| formula | symmetry | functional | remark | formation enthalpy [eV/atom] |
|---|---|---|---|---|
| hexagonal Mo2 P3 | P6̄m2, No. 187 | LDA | doubtful: it includes the strain energy of another functional's geometry | -0.64 |
| orthorhombic ordered SnS₀.₂₅Se₀.₇₅ | Pmmm, No. 47 | vdW-DF3-opt2 | doubtful: it includes the strain energy of another functional's geometry | -0.49 |
| Cs2Cd2BrCl5 | Cm | r2SCAN+rVV10 | - | -1.79 |
| B4P2AsSb | P-4m2 | TPSS | - | -0.02 |